Simulation summary

compound, space group, theory, result
Al5Co4Fe, "P4/mmm, tetragonal", DFT (r2SCAN), first-neighbor distance r(Co–Al) 2.45 Å; first-neighbor distance r(Fe–Al) 2.56 Å
PuPb2TlCl8, "Pmmm, orthorhombic", r²SCAN+rVV10, first-neighbor distance r(Pu–Cl) 2.81 Å; first-neighbor distance r(Pb–Cl) 2.85 Å; first-neighbor distance r(Tl–Cl) 3.12 Å
C14H11CsO4, "C2/c, monoclinic", r²SCAN+rVV10, first-neighbor distance r(H–C) 1.08 Å; first-neighbor distance r(H–O) 1.21 Å; first-neighbor distance r(C–O) 1.24 Å; d_NN(C–C) 1.39 Å; first-neighbor distance r(Cs–O) 3.04 Å
Y2Te4SO14, "P-1, triclinic", DFT (r2SCAN), first-neighbor distance r(S–O) 1.47 Å; first-neighbor distance r(Te–O) 1.84 Å; first-neighbor distance r(Y–O) 2.16 Å